Computed values

ZnCuMg4 (I422, tetragonal) was studied in r2SCAN (remark: doubtful), where its density of states within about 0.2 eV of the Fermi level equals 0.286 states/eV per atom.
ScLuLa6O2 (Fm-3m, cubic) (biaxially strained by -1% in the (001) plane) was studied in rMS-RPBEl, where its density of states within about 0.2 eV of the Fermi level equals 0.840 states/eV per atom, its energy relative to the unstrained cell equals 1.945 meV/atom and its mean in-plane stress, positive in tension equals -1.018 GPa.
Within PBEsol, V2GeN (P63/mmc, hexagonal) is found to have a density of states within about 0.2 eV of the Fermi level of 0.863 states/eV per atom, a shear modulus (Hill average) of 95.41 GPa, a Young's modulus (Hill average) of 248.4 GPa, an elastic constant C11 of 303.8 GPa, an elastic constant C12 of 157.4 GPa and an elastic constant C13 of 159.1 GPa.
Within HSE06, GaAuPt (P63/mmc, hexagonal) is found to have a density of states within about 0.2 eV of the Fermi level of 0.292 states/eV per atom.